| Formula | Symmetry | Case | Theory | Remark | Result |
|---|---|---|---|---|---|
| zinc-blende GaAs | F-43m | C on As's site next to Ga on As's site, in its lowest form at each charge | HSE06 | the spin is unsure | defect level E(0/-1) − Ev, hydrostatic strain with ΔV/V₀ = -1.5% 0.342 eV; defect level E(0/-1) − Ev, hydrostatic strain with ΔV/V₀ = +1.5% 0.359 eV; charge transition level ε(0/-1) relative to the VBM at -2% biaxial strain in the (001) plane, most favorable defect orientation 0.308 eV; charge transition level ε(0/-1) relative to the VBM at +2% biaxial strain in the (001) plane, most favorable defect orientation 0.232 eV; thermodynamic transition level (0/-1) relative to the valence band maximum, uniaxial stress along [110] giving -1% strain, energetically preferred orientation 0.276 eV; thermodynamic transition level (0/-1) relative to the valence band maximum, uniaxial stress along [110] giving +1% strain, energetically preferred orientation 0.339 eV |
| wurtzite BeO | - | F_O–V_Be center, minimum-energy configuration at every charge state | HSE06 | not checked against measurements | defect level E(0/-1) − Ev, hydrostatic strain with ΔV/V₀ = -1.5% 1.822 eV; defect level E(0/-1) − Ev, hydrostatic strain with ΔV/V₀ = +1.5% 1.791 eV; defect level E(0/-1) − Ev, (001) biaxial strain of -2% 1.868 eV; defect level E(0/-1) − Ev, (001) biaxial strain of +2% 1.652 eV; thermodynamic transition level (0/-1) relative to the valence band maximum, uniaxial stress along [100] giving -1% strain, energetically preferred orientation 1.838 eV; thermodynamic transition level (0/-1) relative to the valence band maximum, uniaxial stress along [100] giving +1% strain, energetically preferred orientation 1.785 eV |
| wurtzite AlN | P6₃mc | Hf_Al–Nᵢ center, minimum-energy configuration at every charge state | HSE06 | not checked against measurements | defect level E(0/-2) − Ev, hydrostatic strain with ΔV/V₀ = -1.5% 4.357 eV; defect level E(0/-2) − Ev, hydrostatic strain with ΔV/V₀ = +1.5% 4.352 eV; defect level E(0/-2) − Ev, (001) biaxial strain of -2% 4.475 eV; defect level E(0/-2) − Ev, (001) biaxial strain of +2% 4.185 eV; thermodynamic transition level (0/-2) relative to the valence band maximum, uniaxial stress along [100] giving -1% strain, energetically preferred orientation 4.365 eV; thermodynamic transition level (0/-2) relative to the valence band maximum, uniaxial stress along [100] giving +1% strain, energetically preferred orientation 4.316 eV |
| rhombohedral AlLaO₃ | R3̄c | Si_Al–V_O center, minimum-energy configuration at every charge state | HSE06 | rough, as the host's stress is far from linear; the pair may not be bound; the supercell may bias an open shell's anisotropy; not checked against measurements | defect level E(+2/+1) − Ev, hydrostatic strain with ΔV/V₀ = -1.5% 3.670 eV; defect level E(+2/+1) − Ev, hydrostatic strain with ΔV/V₀ = +1.5% 3.739 eV; defect level E(+2/+1) − Ev, (001) biaxial strain of +2% 3.685 eV; thermodynamic transition level (+2/+1) relative to the valence band maximum, uniaxial stress along [100] giving -1% strain, energetically preferred orientation 3.615 eV; thermodynamic transition level (+2/+1) relative to the valence band maximum, uniaxial stress along [100] giving +1% strain, energetically preferred orientation 3.668 eV |